Within RPBE, Al_Si at the (112)[1-10] symmetric tilt grain boundary in C11b MoSi2 (one segregated atom for every 0.82 nm² of boundary) (remark: not checked against measurements) is found to have an energy of the solute at its most stable segregation site minus that on a substitutional site in bulk MoSi2 of -0.09 eV.